DFT results

Formula & Space group & Functional & Remark & Average altermagnetic spin splitting (HSE06) [eV] \\
\hline
CoCrO4 & Cmcm, no. 63 & a study of an altermagnet's splitting in HSE06 (with r2SCAN's k-mesh correction) & - & 0.025 \\
CoMnO2 & Pmn2_1, no. 31 & a test of r2SCAN+U's magnetic order (no splitting calculated) & - & 0.000 \\
CoF4 & P2_1/c, no. 14 & a test of r2SCAN+U's magnetic order (no splitting calculated) & - & 0.000 \\
MnIBr & Pmn2_1, no. 31 & a study of an altermagnet's splitting in HSE06 (with r2SCAN's k-mesh correction) & from a coarse k-mesh & 0.051 \\
double perovskite Ca2CrSbO6 & - & a test of r2SCAN+U's magnetic order (no splitting calculated) & - & 0.000 \\
BiCrO3 & Pnma, no. 62 & a study of an altermagnet's splitting in HSE06 (with r2SCAN+U's k-mesh correction) & from a coarse k-mesh & 0.046 \\
NiReO4 & P2_1/c, no. 14 & a test of r2SCAN+U's magnetic order (no splitting calculated) & - & 0.000 \\
Li4CuF7 & F-43m, no. 216 & a test of r2SCAN's magnetic order (no splitting calculated) & - & 0.000 \\